Relaxed structures from a DFT study of these cases:
- a regular As-As bond with added NH near the interface of Al2O3 on As-terminated GaAs(001)
- a regular As-As bond near the interface of Al2O3 on As-terminated GaAs(001)

They can include metastable forms and reference structures, such as a clean host or a free molecule. Learned potentials proposed many of the starting structures, and made any amorphous part.

A periodic cell (Al56As56Ga48H5NO78), relaxed in r2SCAN:
244
Lattice="11.3358 0 0 0 11.3358 0 -0.0883 -0.3394 31.3893" pbc="T T T"
As 9.625 3.469 0.05
As 3.633 3.528 0.273
As 1.117 6.531 0.27
As 7.538 7.307 0.313
As 0.869 0.404 0.382
H 0.05 5.475 0.511
As 10.325 10.024 0.559
As 4.852 10.153 0.739
As 6.561 0.589 0.921
Ga 8.574 5.281 1.393
Ga 11.16 2.521 1.622
Ga 2.7 5.274 1.69
Ga 5.376 2.679 1.753
Ga 0.033 8.07 1.809
Ga 5.895 8.179 1.872
Ga 2.752 11.021 1.884
Ga 8.572 10.942 2.076
As 7.069 3.976 2.997
As 4.232 6.744 3.04
As 1.311 3.854 3.149
As 9.835 6.682 3.117
As 1.436 9.487 3.246
As 4.119 1.167 3.282
As 9.931 1.166 3.288
As 7.139 9.54 3.446
Ga 5.644 5.333 4.484
Ga 8.406 2.578 4.564
Ga 11.266 5.299 4.55
Ga 2.864 8.074 4.604
Ga -0.004 10.977 4.621
Ga 2.705 2.548 4.673
Ga 8.543 8.046 4.708
Ga 5.601 11.039 4.653
As 7.044 1.126 6.011
As 9.847 3.93 6.017
As 4.219 3.959 5.982
As 1.391 6.688 5.986
As 7.018 6.687 6.032
As 4.207 9.561 6.023
As 9.929 9.555 6.04
As 1.362 1.063 6.066
Ga 5.615 2.533 7.408
Ga 11.255 2.488 7.433
Ga 2.802 5.322 7.44
Ga 0.013 8.134 7.414
Ga 5.63 8.152 7.431
Ga 2.799 10.982 7.45
Ga 8.47 11.001 7.406
Ga 8.445 5.31 7.456
As 4.22 1.099 8.823
As 1.366 3.897 8.837
As 9.893 6.748 8.815
As 1.391 9.55 8.847
As 7.046 9.587 8.823
As 9.86 1.072 8.861
As 7.028 3.901 8.862
As 4.211 6.746 8.861
Ga 11.282 5.324 10.243
Ga 8.472 8.159 10.217
Ga 5.643 11.032 10.236
Ga 11.295 10.96 10.239
Ga 2.792 2.488 10.253
Ga 8.441 2.494 10.278
Ga 5.635 5.332 10.273
Ga 2.792 8.153 10.28
As 1.377 1.043 11.634
As 4.213 9.621 11.635
As 7.05 1.072 11.706
As 4.209 3.919 11.676
As 9.828 3.96 11.667
As 1.365 6.72 11.676
As 7.086 6.745 11.661
As 9.862 9.553 11.654
Ga 11.251 2.476 12.962
Ga 5.68 8.231 12.978
Ga 5.643 2.53 13.102
Ga 2.792 5.326 13.109
Ga 11.222 8.086 13.067
Ga 2.779 10.976 13.091
Ga 8.506 10.991 13.104
Ga 8.437 5.349 13.191
As 1.355 3.797 14.383
As 4.322 6.826 14.408
As 1.28 9.535 14.417
As 4.186 1.118 14.511
As 9.9 1.13 14.451
As 7.098 9.493 14.513
As 6.999 3.929 14.615
As 9.894 6.728 14.642
Ga 5.981 -0.037 15.638
Ga 2.802 8.173 15.735
Ga 11.239 5.051 15.888
Ga -0.009 11.057 15.879
Ga 2.755 2.54 15.979
Ga 8.512 2.501 15.981
Ga 5.492 5.35 15.996
Ga 8.562 8.227 16.135
As 1.944 6.097 16.93
As 9.472 10.207 17.14
As 1.627 0.828 17.368
As 3.704 4.38 17.387
As 7.006 1.104 17.47
H 5.858 2.158 17.501
As 10.106 3.587 17.452
As 7.06 6.696 17.498
As 2.969 10.049 17.475
H 0.939 8.808 17.674
H 1.577 6.462 18.342
N 1.571 9.23 18.346
Al 8.708 5.204 18.597
Al 10.025 9.891 19.419
Al 4.258 10.32 19.592
O 9.748 6.099 19.696
Al 6.408 7.409 19.727
O 10.811 8.371 19.953
O 5.069 8.751 20.004
O 5.385 0.329 20.105
O 8.197 4.326 20.149
O 8.383 10.154 20.146
Al 1.223 9.093 20.159
O 2.731 2.016 20.294
O 2.275 7.422 20.299
Al 7.265 0.119 20.445
O 5.486 3.257 20.442
O 2.693 10.508 20.377
O 0.027 10.724 20.429
Al 1.482 0.595 20.504
O 5.159 6.263 20.46
O 8.245 1.599 20.573
Al 4.444 1.811 20.605
O 0.268 1.998 20.653
O 0.373 4.647 20.653
Al 3.963 7.55 20.716
Al 7.251 3.075 20.84
O 7.75 7.749 20.803
O 2.866 4.673 20.857
Al 9.901 4.762 20.941
Al 1.577 5.905 20.865
Al 9.6 7.434 20.914
Al 1.548 3.283 20.982
Al 4.615 4.711 21.166
Al 9.996 1.656 21.305
Al 7.886 9.213 21.913
O 1.089 9.077 22.031
O 9.684 3.269 22.078
O 9.739 6.06 22.181
O 9.611 8.899 22.185
O 7.207 10.902 22.199
Al 10.966 10.122 22.325
O 1.745 0.665 22.354
O 4.409 1.681 22.369
O 3.795 7.737 22.448
O 10.123 0.399 22.518
O 7.013 2.891 22.617
O 1.33 6.392 22.565
O 1.496 3.476 22.934
O 4.878 4.542 22.878
Al 2.073 7.979 22.946
Al 3.385 0.38 23.035
O 4.17 10.253 23.056
O 6.693 8.502 23.191
Al 4.954 8.8 23.303
Al 8.576 3.053 23.441
Al 5.455 2.585 23.48
Al 1.375 1.845 23.635
Al 1.326 5.088 23.749
Al 7.529 0.223 23.824
Al 9.545 5.932 23.905
O 11.236 10.322 24.156
O 8.654 1.549 24.272
O 6.025 0.945 24.41
O 8.504 4.506 24.384
Al 10.079 0.398 24.511
O 2.774 1.145 24.532
O 8.754 7.378 24.477
O -0.028 1.811 24.634
Al 4.617 5.059 24.611
O 2.785 5.589 24.628
O 2.08 8.505 24.631
O 8.68 10.409 24.594
O 11.102 5.373 24.675
Al 6.754 7.65 24.844
O 4.941 3.317 24.968
O 6.299 5.921 25.048
O 4.945 8.222 24.97
Al 9.133 8.877 25.349
Al 0.793 9.516 25.377
Al 3.49 8.994 25.801
Al 7.514 4.881 25.855
Al 5.611 0.356 26.032
O 4.255 10.581 26.005
Al 2.86 0.536 26.21
O 7.583 8.517 26.277
O 10.748 8.74 26.284
Al -0.018 1.979 26.413
Al 2.749 6.018 26.406
O 1.904 10.343 26.399
O 10.321 0.5 26.516
O 4.176 5.041 26.529
Al 10.827 5.117 26.499
O 8.999 5.617 26.629
Al 4.738 3.38 26.743
O 1.712 1.87 26.838
O 7 0.051 26.95
O 4.469 1.513 26.865
O 10.618 3.464 26.991
O 6.57 3.814 26.973
O 1.147 5.598 26.981
O 3.155 7.682 26.968
Al 7.718 8.4 27.999
Al 11.129 8.682 28.1
Al 10.339 0.309 28.283
O 3.756 3.147 28.442
Al 8.841 5.657 28.405
O 7.426 6.736 28.502
Al 1.738 2.362 28.581
O 9.418 8.6 28.618
Al 6.953 0.133 28.665
O 11.211 1.766 28.744
Al 6.823 3.566 28.747
O 10.557 5.513 28.685
O 1.045 7.618 28.691
O 0.2 10.334 28.676
Al 4.451 1.393 28.766
Al 2.961 7.71 28.762
O 8.49 4.023 28.895
Al 1.051 5.737 28.913
O 5.151 -0.242 29.012
O 6.244 1.927 29.013
O 8.813 0.012 29.129
O 2.668 0.884 29.083
Al 10.55 3.532 29.071
O 2.917 5.899 29.084
O 1.071 3.894 29.164
O 7.119 9.53 29.239
O 4.846 7.788 29.291
O 5.669 4.855 29.404
O 2.947 9.427 29.383
Al 3.91 4.491 29.637
Al 1.753 10.741 29.561
Al 6.107 6.567 29.742
Al 4.761 9.543 29.741
Al 8.814 9.723 29.96
H 6.853 0.419 30.857

A periodic cell (Al56As56Ga48H5NO78), relaxed in r2SCAN:
244
Lattice="11.3358 0 0 0 11.3358 0 -0.0883 -0.3394 31.3893" pbc="T T T"
As 9.626 3.48 0.053
As 3.627 3.543 0.279
As 1.116 6.547 0.27
As 7.534 7.314 0.323
As 0.865 0.41 0.38
H 0.048 5.491 0.509
As 10.319 10.033 0.567
As 4.845 10.164 0.74
As 6.552 0.6 0.924
Ga 8.569 5.291 1.395
Ga 11.154 2.531 1.626
Ga 2.693 5.29 1.69
Ga 5.366 2.689 1.755
Ga 0.027 8.081 1.811
Ga 5.885 8.19 1.874
Ga 2.742 11.032 1.885
Ga 8.561 10.955 2.076
As 7.056 3.991 3
As 4.218 6.761 3.046
As 9.823 6.696 3.119
As 1.3 3.872 3.15
As 4.104 1.182 3.283
As 9.918 1.179 3.292
As 1.423 9.502 3.252
As 7.124 9.556 3.448
Ga 5.629 5.349 4.484
Ga 11.251 5.314 4.55
Ga 8.389 2.593 4.565
Ga 2.849 8.091 4.61
Ga 11.314 10.989 4.623
Ga 2.688 2.566 4.672
Ga 8.527 8.062 4.706
Ga 5.582 11.056 4.651
As 7.022 1.145 6.012
As 4.197 3.979 5.983
As 9.825 3.951 6.019
As 1.368 6.707 5.989
As 6.999 6.709 6.033
As 4.188 9.586 6.028
As 9.904 9.574 6.044
As 1.339 1.084 6.064
Ga 11.228 2.503 7.43
Ga 5.59 2.552 7.406
Ga 2.78 5.346 7.438
Ga -0.015 8.15 7.415
Ga 5.615 8.181 7.43
Ga 2.773 11.008 7.449
Ga 8.44 11.018 7.408
Ga 8.422 5.332 7.456
As 4.199 1.116 8.828
As 1.339 3.914 8.831
As 9.861 6.772 8.824
As 1.35 9.583 8.842
As 7.026 9.608 8.841
As 9.823 1.095 8.861
As 6.995 3.93 8.859
As 4.181 6.787 8.851
Ga 2.768 2.512 10.244
Ga 11.249 5.333 10.231
Ga 8.452 8.186 10.246
Ga 11.236 10.971 10.243
Ga 8.395 2.514 10.272
Ga 5.609 5.382 10.256
Ga 2.765 8.205 10.262
Ga 5.613 11.049 10.251
As 1.337 1.059 11.612
As 4.183 3.966 11.647
As 1.326 6.765 11.632
As 7.022 1.093 11.721
As 9.778 3.981 11.658
As 7.039 6.784 11.678
As 4.171 9.65 11.654
As 9.821 9.588 11.706
Ga 11.183 2.457 12.92
Ga 2.775 5.41 13.042
Ga 5.639 8.27 13.018
Ga 5.624 2.593 13.069
Ga 11.212 8.102 13.075
Ga 2.713 11.01 13.093
Ga 8.395 5.376 13.186
Ga 8.43 11.004 13.179
As 1.227 3.923 14.271
As 4.278 6.833 14.432
As 9.893 1.142 14.48
As 4.169 1.168 14.453
As 1.319 9.486 14.453
As 6.988 3.932 14.621
As 9.83 6.777 14.632
As 6.953 9.588 14.576
Ga 2.979 2.95 15.552
Ga 11.218 10.901 15.83
Ga 5.618 -0.152 15.93
Ga 11.15 5.103 15.888
Ga 2.853 8.177 15.871
Ga 8.476 2.486 16.02
Ga 5.51 5.383 15.993
Ga 8.44 8.26 16.096
As 1.871 6.115 16.941
As 9.303 10.234 17.133
As 3.782 10.074 17.205
As 10.107 3.589 17.44
As 3.647 4.388 17.364
As 6.984 1.141 17.488
As 7.052 6.676 17.518
H 5.882 2.244 17.61
As 1.555 -0.141 17.715
H 0.746 8.903 17.691
H 1.462 6.389 18.364
N 0.891 9.594 18.423
Al 8.709 5.182 18.604
Al 10.235 9.81 19.318
Al 4.324 10.244 19.59
O 9.74 6.078 19.701
Al 6.43 7.374 19.762
O 5.423 0.272 20.106
O 8.208 4.292 20.143
O 10.865 8.285 20.06
O 5.131 8.703 20.073
O 8.521 10.115 20.137
O 2.298 7.438 20.213
Al 1.242 9.078 20.23
O 2.775 1.971 20.272
O 2.732 10.386 20.344
Al 7.363 0.07 20.375
O 5.506 3.219 20.43
Al 1.533 0.545 20.518
O 5.166 6.218 20.453
O 8.304 1.57 20.56
Al 4.489 1.752 20.597
O 0.312 1.961 20.641
O 0.393 4.623 20.624
O 0.051 10.703 20.551
Al 3.98 7.517 20.72
Al 7.277 3.023 20.82
O 2.882 4.665 20.807
Al 1.583 5.904 20.814
O 7.773 7.721 20.823
Al 9.919 4.729 20.933
Al 1.578 3.257 20.953
Al 9.61 7.401 20.955
Al 4.629 4.666 21.156
Al 10.04 1.609 21.302
Al 7.933 9.207 21.898
O 9.724 3.235 22.067
O 1.126 9.047 22.085
O 9.759 6.013 22.186
O 7.253 10.886 22.161
O 9.63 8.856 22.25
Al 10.974 10.094 22.344
O 1.811 0.64 22.35
O 4.445 1.653 22.365
O 3.809 7.696 22.449
O 1.367 6.366 22.526
O 10.14 0.39 22.556
O 7.044 2.863 22.6
O 1.53 3.451 22.906
O 4.887 4.504 22.868
Al 2.1 7.941 22.982
Al 3.436 0.362 23.06
O 4.178 10.215 23.069
O 6.722 8.492 23.191
Al 4.981 8.769 23.292
Al 8.608 3.027 23.425
Al 5.489 2.564 23.469
Al 1.408 1.821 23.619
Al 1.35 5.062 23.717
Al 7.56 0.203 23.794
Al 9.564 5.904 23.908
O 11.263 10.314 24.173
O 8.667 1.538 24.283
O 6.048 0.912 24.392
O 8.527 4.476 24.378
Al 10.098 0.389 24.512
O 2.803 1.138 24.54
O 8.77 7.345 24.487
O 0.006 1.804 24.625
Al 4.639 5.034 24.601
O 2.802 5.575 24.608
O 8.699 10.397 24.595
O 11.133 5.35 24.661
O 2.099 8.467 24.661
Al 6.782 7.629 24.836
O 4.987 3.297 24.964
O 6.32 5.896 25.036
O 4.967 8.193 24.962
Al 9.155 8.859 25.334
Al 0.817 9.5 25.388
Al 7.535 4.855 25.844
Al 3.525 8.972 25.801
Al 5.639 0.337 26.021
O 4.281 10.563 26.005
Al 2.884 0.52 26.215
O 7.605 8.502 26.273
O 10.765 8.725 26.286
Al 0.012 1.971 26.398
Al 2.767 6.008 26.387
O 1.927 10.332 26.407
O 10.346 0.501 26.518
O 4.185 5.017 26.512
Al 10.853 5.1 26.486
O 9.022 5.592 26.619
Al 4.762 3.362 26.738
O 1.734 1.853 26.848
O 7.021 0.041 26.95
O 4.492 1.496 26.861
O 10.65 3.451 26.991
O 6.588 3.805 26.976
O 1.168 5.591 26.974
O 3.189 7.662 26.971
Al 7.74 8.393 27.995
Al 11.146 8.675 28.098
Al 10.358 0.309 28.283
O 3.787 3.136 28.442
Al 8.862 5.644 28.394
O 7.452 6.727 28.505
Al 1.748 2.348 28.589
O 9.438 8.593 28.622
Al 6.971 0.124 28.662
Al 6.842 3.556 28.748
O 10.576 5.504 28.684
O 1.065 7.609 28.684
O 0.215 10.327 28.678
Al 4.472 1.383 28.76
O 11.229 1.759 28.766
Al 2.98 7.699 28.761
O 8.511 4.01 28.89
Al 1.071 5.729 28.902
O 5.169 -0.252 29.011
O 6.264 1.917 29.015
O 8.831 0.01 29.129
O 2.688 0.877 29.094
Al 10.569 3.527 29.071
O 2.934 5.891 29.09
O 1.091 3.888 29.165
O 7.14 9.523 29.237
O 4.864 7.783 29.294
O 5.69 4.848 29.407
O 2.959 9.417 29.384
Al 3.93 4.483 29.635
Al 1.768 10.734 29.562
Al 6.126 6.562 29.74
Al 4.772 9.537 29.741
Al 8.832 9.72 29.954
H 6.844 0.431 30.86

A periodic cell (Al56As56Ga48H5NO78), relaxed in r2SCAN:
244
Lattice="11.3358 0 0 0 11.3358 0 -0.0883 -0.3394 31.3893" pbc="T T T"
As 9.625 3.487 0.056
As 3.624 3.534 0.282
As 1.115 6.546 0.267
As 7.544 7.333 0.315
As 0.871 0.425 0.376
H 0.051 5.494 0.527
As 10.328 10.046 0.563
As 4.852 10.18 0.742
As 6.563 0.613 0.913
Ga 8.582 5.311 1.4
Ga 11.166 2.551 1.627
Ga 2.707 5.302 1.685
Ga 5.38 2.702 1.753
Ga 0.04 8.099 1.807
Ga 5.899 8.212 1.876
Ga 2.752 11.053 1.885
Ga 8.573 10.973 2.071
As 7.067 4.011 2.994
As 4.232 6.779 3.035
As 1.315 3.893 3.147
As 9.841 6.718 3.118
As 1.435 9.521 3.247
As 4.119 1.202 3.282
As 9.928 1.199 3.283
As 7.142 9.577 3.445
Ga 5.644 5.373 4.481
Ga 8.406 2.616 4.562
Ga 11.272 5.34 4.551
Ga 2.868 8.114 4.604
Ga -0.009 11.016 4.618
Ga 2.707 2.592 4.673
Ga 8.548 8.088 4.708
Ga 5.603 11.08 4.651
As 7.042 1.171 6.01
As 4.216 4.008 5.982
As 9.846 3.975 6.008
As 1.391 6.735 5.986
As 7.016 6.734 6.025
As 4.207 9.61 6.018
As 9.927 9.602 6.043
As 1.349 1.115 6.056
Ga 11.251 2.543 7.436
Ga 5.611 2.582 7.405
Ga 2.805 5.381 7.444
Ga 8.446 5.358 7.444
Ga 0.016 8.185 7.417
Ga 5.636 8.209 7.426
Ga 2.787 11.037 7.43
Ga 8.467 11.051 7.411
As 4.197 1.151 8.804
As 1.36 3.961 8.837
As 7.027 3.96 8.848
As 9.884 6.8 8.806
As 1.391 9.614 8.841
As 7.044 9.64 8.831
As 9.853 1.13 8.864
As 4.209 6.823 8.857
Ga 2.789 2.551 10.247
Ga 5.644 5.41 10.249
Ga 11.281 5.4 10.242
Ga 8.476 8.207 10.227
Ga 11.289 11.016 10.236
Ga 5.605 11.081 10.219
Ga 8.42 2.547 10.276
Ga 2.807 8.249 10.286
As 1.382 1.093 11.629
As 4.22 4.003 11.634
As 9.818 4.026 11.649
As 6.98 1.14 11.674
As 1.36 6.828 11.659
As 7.067 6.817 11.674
As 9.865 9.61 11.656
As 4.217 9.696 11.682
Ga 11.234 2.521 12.921
Ga 2.827 5.444 13.035
Ga 5.677 8.289 13.049
Ga 8.381 10.993 13.025
Ga 5.598 2.612 13.099
Ga 11.285 8.222 13.106
Ga 2.802 11.098 13.146
Ga 8.434 5.417 13.174
As 9.762 1.161 14.293
As 1.379 3.908 14.262
As 4.27 6.892 14.448
As 1.382 9.616 14.518
As 4.236 1.214 14.559
As 6.997 3.994 14.602
As 9.896 6.82 14.606
As 7.07 9.597 14.559
Ga 11.169 11.116 15.682
Ga -0.024 5.178 15.754
Ga 8.44 2.457 15.918
Ga 2.854 2.808 15.872
Ga 5.511 5.426 15.984
Ga 2.943 8.309 15.968
Ga 5.716 11.099 15.957
Ga 8.558 8.29 16.11
As 0.929 1.554 17.046
As 1.921 6.204 16.96
As 10.213 3.571 17.221
As 3.869 10.174 17.156
As 9.55 10.214 17.2
As 3.711 4.503 17.424
As 7.031 1.165 17.497
As 7.16 6.64 17.504
H 5.908 2.234 17.56
H 0.589 11.045 18.238
H 1.377 6.392 18.357
N 1.083 0.561 18.501
Al 8.794 5.116 18.6
Al 10.03 9.804 19.486
Al 4.272 10.171 19.478
O 9.794 6.023 19.712
Al 6.423 7.342 19.74
O 10.914 8.275 19.949
O 5.35 0.227 20.112
O 8.279 4.196 20.101
O 5.122 8.669 20.095
O 8.368 10.06 20.141
O 2.596 10.209 20.173
O 2.745 1.964 20.274
O 2.258 7.415 20.26
Al 7.247 0.049 20.412
Al 1.442 0.552 20.352
O 5.502 3.191 20.428
Al 1.218 9.014 20.436
O 5.157 6.19 20.455
O 8.264 1.509 20.621
Al 4.454 1.733 20.581
O 0.389 4.572 20.646
O 0.022 10.574 20.555
Al 3.968 7.491 20.733
O 0.25 1.956 20.751
Al 7.27 2.994 20.817
O 2.873 4.629 20.84
Al 1.58 5.849 20.829
O 7.787 7.652 20.808
Al 9.631 7.353 20.93
Al 1.568 3.212 21
Al 9.931 4.681 20.971
Al 4.621 4.639 21.152
Al 9.985 1.602 21.372
Al 7.886 9.143 21.895
O 9.683 3.225 22.122
O 9.759 5.994 22.193
O 9.626 8.838 22.16
O 1.081 8.967 22.21
O 7.215 10.83 22.188
O 1.79 0.562 22.278
O 4.416 1.637 22.354
Al 10.958 10.072 22.406
O 1.339 6.302 22.543
O 3.786 7.639 22.472
O 10.116 0.339 22.572
O 7.014 2.863 22.603
O 1.52 3.396 22.933
O 4.869 4.479 22.87
Al 3.409 0.324 23.019
O 4.163 10.181 22.983
Al 2.096 7.84 23.058
O 6.697 8.433 23.177
Al 4.958 8.743 23.28
Al 5.45 2.556 23.459
Al 8.555 3.013 23.462
Al 1.358 1.733 23.571
Al 1.331 5.003 23.743
Al 7.527 0.168 23.806
Al 9.553 5.883 23.921
O 11.227 10.277 24.216
O 8.634 1.505 24.285
O 6.019 0.894 24.386
O 8.498 4.469 24.396
O 2.753 1.067 24.505
O 8.773 7.343 24.476
Al 10.06 0.358 24.553
O -0.022 1.755 24.616
Al 4.619 5.015 24.604
O 2.783 5.573 24.611
O 8.672 10.36 24.604
O 11.114 5.32 24.676
O 2.085 8.43 24.709
Al 6.757 7.613 24.842
O 4.956 3.275 24.964
O 6.297 5.886 25.042
O 4.952 8.195 24.961
Al 9.139 8.833 25.366
Al 0.801 9.469 25.426
Al 3.514 8.956 25.826
Al 7.511 4.852 25.863
Al 5.615 0.327 26.018
O 4.26 10.551 25.98
Al 2.861 0.503 26.198
O 7.586 8.469 26.282
O 10.745 8.698 26.316
Al -0.007 1.953 26.39
Al 2.756 5.998 26.402
O 1.916 10.311 26.429
O 10.319 0.483 26.524
O 4.171 5.002 26.507
Al 10.836 5.089 26.511
O 9.001 5.589 26.626
Al 4.741 3.345 26.74
O 1.716 1.838 26.834
O 7.001 0.024 26.939
O 4.464 1.479 26.852
O 10.631 3.431 26.981
O 6.566 3.791 26.978
O 1.157 5.578 26.979
O 3.194 7.645 26.993
Al 7.718 8.37 28.009
Al 11.125 8.653 28.13
Al 10.339 0.289 28.293
O 3.776 3.123 28.436
Al 8.844 5.63 28.402
O 7.428 6.705 28.508
Al 1.727 2.329 28.58
O 9.413 8.571 28.64
Al 6.952 0.106 28.655
O 10.564 5.489 28.666
O 1.055 7.593 28.695
O 0.2 10.311 28.686
Al 4.452 1.367 28.756
O 11.212 1.742 28.759
Al 6.825 3.54 28.751
Al 2.972 7.682 28.781
O 8.495 3.993 28.886
Al 1.061 5.712 28.914
O 5.148 -0.268 28.997
O 6.246 1.899 29.003
O 8.809 -0.014 29.128
O 2.671 0.865 29.085
Al 10.553 3.507 29.08
O 2.924 5.87 29.089
O 1.075 3.87 29.16
O 7.111 9.508 29.236
O 4.849 7.765 29.315
O 5.679 4.832 29.416
O 2.949 9.404 29.395
Al 3.918 4.464 29.639
Al 1.758 10.721 29.568
Al 4.766 9.525 29.75
Al 6.113 6.545 29.758
Al 8.801 9.7 29.976
H 6.844 0.442 30.846

A periodic cell (Al56As56Ga48H5NO78, charge +1, net moment 1 μB), relaxed in r2SCAN:
244
Lattice="11.3358 0 0 0 11.3358 0 -0.0883 -0.3394 31.3893" pbc="T T T"
As 10.129 4.003 0.199
As 3.599 3.544 0.276
As 1.209 6.624 0.277
As 7.506 7.333 0.332
As 0.854 0.401 0.387
H 11.236 5.156 0.371
As 10.308 10.021 0.567
As 4.824 10.153 0.74
As 6.529 0.58 0.928
Ga 8.483 5.406 1.557
Ga 11.275 2.475 1.722
Ga 2.704 5.3 1.704
Ga 5.332 2.671 1.75
Ga 0.039 8.072 1.817
Ga 5.863 8.198 1.895
Ga 2.74 11.024 1.901
Ga 8.547 10.929 2.079
As 7.036 3.959 3.01
As 4.222 6.758 3.066
As 1.349 3.879 3.203
As 9.85 6.722 3.178
As 4.108 1.169 3.3
As 9.895 1.178 3.281
As 1.425 9.495 3.262
As 7.124 9.546 3.465
Ga 5.636 5.354 4.509
Ga 8.4 2.594 4.594
Ga 11.265 5.302 4.596
Ga 2.855 8.088 4.631
Ga -0.008 10.997 4.627
Ga 2.729 2.558 4.72
Ga 5.596 11.05 4.675
Ga 8.537 8.084 4.753
As 7.04 1.137 6.026
As 9.84 3.937 6.04
As 4.234 3.973 6.01
As 1.39 6.701 6.007
As 7.019 6.697 6.048
As 4.202 9.572 6.039
As 1.355 1.077 6.076
As 9.93 9.589 6.061
Ga 5.62 2.543 7.437
Ga 0.009 8.151 7.433
Ga 5.624 8.161 7.45
Ga 8.466 11.02 7.435
Ga 11.253 2.494 7.458
Ga 2.802 5.333 7.464
Ga 8.44 5.321 7.482
Ga 2.791 10.991 7.467
As 4.215 1.107 8.832
As 1.364 3.906 8.849
As 9.89 6.761 8.825
As 7.042 9.596 8.834
As 9.858 1.083 8.882
As 7.03 3.91 8.882
As 4.21 6.756 8.877
As 1.389 9.559 8.861
Ga 8.466 8.167 10.232
Ga 5.637 11.04 10.249
Ga 2.79 2.495 10.268
Ga 8.44 2.504 10.302
Ga 5.632 5.34 10.291
Ga 11.28 5.335 10.256
Ga 2.788 8.162 10.297
Ga 11.292 10.967 10.257
As 1.375 1.05 11.643
As 4.21 9.63 11.645
As 7.046 1.077 11.714
As 4.207 3.924 11.685
As 9.828 3.97 11.678
As 1.363 6.726 11.683
As 7.084 6.752 11.671
As 9.857 9.559 11.662
Ga 11.25 2.483 12.97
Ga 5.676 8.237 12.987
Ga 5.638 2.534 13.113
Ga 2.789 5.33 13.117
Ga 11.217 8.09 13.074
Ga 2.776 10.983 13.103
Ga 8.501 10.995 13.112
Ga 8.434 5.355 13.203
As 1.356 3.8 14.387
As 4.319 6.829 14.409
As 1.277 9.538 14.418
As 4.184 1.123 14.519
As 9.898 1.133 14.452
As 7.095 9.497 14.518
As 6.996 3.931 14.619
As 9.893 6.731 14.647
Ga 5.978 -0.035 15.644
Ga 2.798 8.173 15.733
Ga 11.238 5.052 15.891
Ga -0.011 11.059 15.88
Ga 2.753 2.545 15.987
Ga 8.51 2.5 15.983
Ga 5.487 5.352 15.997
Ga 8.561 8.229 16.136
As 1.939 6.1 16.931
As 9.466 10.213 17.135
As 1.626 0.826 17.368
As 10.109 3.582 17.449
As 3.7 4.386 17.39
As 7.006 1.107 17.474
H 5.858 2.161 17.507
As 7.058 6.696 17.488
As 2.968 10.046 17.466
H 0.934 8.812 17.665
H 1.568 6.465 18.341
N 1.568 9.229 18.336
Al 8.704 5.2 18.579
Al 10.029 9.885 19.406
Al 4.261 10.311 19.578
O 9.746 6.096 19.675
Al 6.409 7.402 19.716
O 10.814 8.366 19.944
O 5.073 8.744 19.997
O 5.386 0.318 20.093
O 8.195 4.32 20.133
Al 1.227 9.087 20.149
O 8.389 10.145 20.14
O 2.734 2.01 20.282
O 2.28 7.422 20.289
Al 7.267 0.111 20.425
O 5.486 3.246 20.428
O 2.699 10.501 20.371
O 0.027 10.719 20.421
Al 1.485 0.589 20.485
O 5.163 6.254 20.453
O 8.248 1.59 20.561
Al 4.445 1.799 20.591
O 0.27 1.992 20.64
O 0.374 4.642 20.634
Al 3.968 7.542 20.706
Al 7.251 3.066 20.82
O 2.865 4.669 20.842
Al 1.577 5.903 20.841
O 7.75 7.742 20.794
Al 9.901 4.754 20.915
Al 9.6 7.428 20.894
Al 1.55 3.279 20.957
Al 4.614 4.7 21.147
Al 9.998 1.648 21.287
Al 7.889 9.208 21.896
O 1.093 9.073 22.023
O 9.688 3.262 22.061
O 9.739 6.053 22.156
O 9.612 8.889 22.179
O 7.203 10.893 22.184
O 1.745 0.655 22.34
Al 10.967 10.112 22.307
O 4.41 1.666 22.357
O 3.801 7.728 22.441
O 10.123 0.393 22.506
O 1.333 6.388 22.545
O 7.013 2.884 22.599
O 1.497 3.469 22.916
O 4.871 4.52 22.863
Al 2.078 7.974 22.931
Al 3.383 0.37 23.023
O 4.153 10.238 23.086
O 6.697 8.497 23.188
Al 4.957 8.79 23.296
Al 8.576 3.044 23.418
Al 5.453 2.583 23.459
Al 1.375 1.838 23.61
Al 1.331 5.08 23.717
Al 7.523 0.216 23.806
Al 9.541 5.926 23.872
O 11.23 10.311 24.144
O 8.651 1.543 24.256
O 6.023 0.936 24.4
O 8.507 4.497 24.366
Al 10.073 0.388 24.475
O 2.77 1.144 24.523
O 8.756 7.362 24.476
O -0.029 1.801 24.612
Al 4.617 5.048 24.591
O 11.1 5.363 24.643
O 2.786 5.577 24.611
O 2.079 8.486 24.624
O 8.674 10.404 24.585
Al 6.754 7.642 24.835
O 4.965 3.314 24.962
O 6.295 5.911 25.036
O 4.948 8.211 24.966
Al 9.134 8.87 25.333
Al 0.792 9.503 25.36
Al 7.512 4.868 25.828
Al 3.493 8.983 25.788
Al 5.611 0.345 26.019
O 4.25 10.573 26.013
Al 2.856 0.52 26.193
O 7.59 8.499 26.276
O 10.747 8.734 26.276
Al -0.013 1.964 26.377
Al 10.825 5.114 26.443
Al 2.747 6.016 26.38
O 1.894 10.334 26.39
O 10.317 0.505 26.517
O 4.165 5.027 26.524
O 8.996 5.582 26.629
Al 4.742 3.372 26.73
O 1.703 1.847 26.843
O 6.996 0.043 26.945
O 4.472 1.508 26.86
O 10.637 3.46 26.971
O 6.581 3.815 26.974
O 1.135 5.604 26.955
O 3.153 7.673 26.964
Al 7.73 8.381 27.997
Al 11.132 8.686 28.085
Al 10.333 0.314 28.278
O 3.755 3.134 28.444
Al 8.839 5.619 28.402
O 7.445 6.716 28.524
Al 1.752 2.356 28.576
O 9.426 8.602 28.618
Al 6.949 0.114 28.656
Al 6.832 3.548 28.734
O 10.553 5.496 28.689
O 1.038 7.608 28.686
O 0.196 10.338 28.678
Al 4.455 1.381 28.754
O 11.181 1.776 28.774
Al 2.956 7.7 28.758
Al 10.565 3.536 28.95
O 8.523 3.963 28.924
Al 1.05 5.73 28.872
O 5.151 -0.253 29.014
O 6.251 1.916 29.02
O 8.809 0.024 29.143
O 2.668 0.88 29.093
O 1.074 3.892 29.128
O 2.909 5.889 29.079
O 7.128 9.518 29.234
O 4.846 7.778 29.293
O 5.68 4.838 29.409
O 2.94 9.419 29.38
Al 3.911 4.484 29.63
Al 1.752 10.737 29.553
Al 6.105 6.555 29.745
Al 4.751 9.533 29.736
Al 8.819 9.724 29.95
H 6.82 0.398 30.861
